r²SCAN predicts that neutral He in an interstitial position in Ta₂NbMoB₄ (Amm2) (24-atom cell, from the pure elements) has a formation energy of 6.17 eV.

HSE06 gives a neutral Ru vacancy (site 5 of 8) in W₃MoRu₁₂ (Pmm2) (32-atom cell, from the pure elements) (remark: doubtful: it includes the strain energy of another functional's geometry) a formation energy of 3.00 eV.

PET-OMAD-S (machine-learned potential) gives neutral antisite Bi on the Se sublattice in Bi₃Se₃O (P6₃/m) (28-atom cell, from the pure elements) a formation energy of 0.97 eV.

LDA predicts that a neutral Ge vacancy (site 2 of 3) in FeGe3 (P-1) (32-atom cell, Fe-rich) (remark: doubtful: it includes the strain energy of another functional's geometry) has a formation energy of 0.96 eV.

HSE06 predicts that a neutral Ti self-interstitial in TiWP₂ (P3̄m1) (36-atom cell, from the pure elements) (remark: doubtful: it includes the strain energy of another functional's geometry) has a formation energy of 2.92 eV.

LAK gives neutral antisite Al on the Ti sublattice in Ti₆Ru₇Al₁₆ (Fm3̄m) (29-atom cell, from the pure elements) (remark: doubtful: it includes the strain energy of another functional's geometry) a formation energy of -0.59 eV.

r²SCAN gives neutral H in an interstitial position in Cu₂MnZrS₄ (Fmm2) (32-atom cell, from the pure elements) a formation energy of 0.88 eV.

PET-OMat-S (machine-learned potential) predicts that a neutral In vacancy (13-fold site) in Ti₄WIn₃ (P4/mmm) (32-atom cell, from the pure elements) has a formation energy of 1.87 eV.